Calculated properties

InAgMg2Se4 in No. 121, Au_Mg, 25% Au doping / MS-B86bl / theoretical maximum bandgap in the neighbourhood of the Fermi energy 0.776 eV / theoretical E_gap (HOMO-LUMO) 0.000 eV